We ran rev-vdW-DF2 on a sheet of GeSb2S4 (remark: doubtful) and found that its CBM depth below vacuum is 6.10 eV.
We ran HSE06@PBE on a sheet of BiInSe3 (+3.6% uniaxial strain in its plane, at right angles to a shortest lattice vector) and found that its CBM depth below vacuum is 4.86 eV.
When a nanosheet of BiSBr (bismuth sulfobromide) is calculated with DFT-PBE, the CBM depth below vacuum is 5.04 eV.
We ran TPSS on a sheet of SnS2 and found that its CBM depth below vacuum is 5.17 eV.
When a sheet of Mo2SSe3 is calculated with optB86b-vdW (remark: doubtful), the CBM depth below vacuum is 4.35 eV.
When a sheet of Bi3SbSe6 is calculated with DFT-PBEsol, the CBM depth below vacuum is 5.10 eV.
When a nanosheet of VOCl (vanadium(III) oxychloride) is calculated with r²SCAN+rVV10, the CBM depth below vacuum is 5.55 eV.
When a nanosheet of InS (indium monosulfide) (uniaxial strain of +0.75% in the sheet plane, transverse to the shortest primitive vector) is calculated with HSE06@PBE, the CBM depth below vacuum is 4.14 eV.
When a nanosheet of GeS (germanium monosulfide) (biaxial in-plane strain ε = +1%) is calculated with HSE06@PBE, the CBM depth below vacuum is 2.91 eV.
When a sheet of Ge2SeTe is calculated with rev-vdW-DF2, the CBM depth below vacuum is 3.86 eV.
We ran HSE03 on a nanosheet of GeSb2STe3 (uniaxial strain of +1.5% in the sheet plane, transverse to the shortest primitive vector) (remark: doubtful) and found that its CBM depth below vacuum is 4.71 eV.
We ran DFT-PBEsol on a nanosheet of Sn2SSe and found that its CBM depth below vacuum is 3.39 eV.
We ran DFT-PBEsol on a nanosheet of SnZnSSe (uniaxially strained in-plane by +2%, normal to a shortest lattice vector, remaining dimensions unchanged) (remark: doubtful) and found that its CBM depth below vacuum is 4.72 eV.
When a nanosheet of AgNbCl6 (using the NaNbCl6 cell parameters) is calculated with HSE06@PBE, the CBM depth below vacuum is 4.68 eV.
When a sheet of BiSbTe3 is calculated with hybrid DFT (HSE06) (remark: doubtful), the CBM depth below vacuum is 4.20 eV.
When a nanosheet of Zr3Se5S is calculated with HSE03, the CBM depth below vacuum is 4.99 eV.